| Formula | Theory | Remark | Result |
|---|---|---|---|
| reaction Ti(CH3)2Cp2* → Ti(CH2)(CH3)Cp2* + H* on Si-terminated C49-TiSi2(021) (axes a < c < b) | RPBE//rev-vdW-DF2 | - | forward activation barrier from the adsorbed reactant 1.49 eV; transition-state energy referenced to the vapour-phase reactant 1.49 eV |
| elementary step CO2* + * → CO* + O* on Ru(10-11) | optB88-vdW//rev-vdW-DF2 | the same calculation in rev-vdW-DF2 missed its lab check | forward activation barrier from the adsorbed reactant 0.19 eV; transition-state energy referenced to the vapour-phase reactant -0.60 eV |
| splitting of adsorbed SiF into fluorine and silicon adatoms on the nickel-terminated (100) face of delta-phase Ni2Si (axes chosen so that b < a < c) | r2SCAN+rVV10//rev-vdW-DF2 | the same calculation in rev-vdW-DF2 missed its lab check | forward activation barrier from the adsorbed reactant 0.99 eV |
| N–O bond scission of NO* to N* + O* over Ir(111) | RPBE//rev-vdW-DF2 | - | forward activation barrier from the adsorbed reactant 1.33 eV |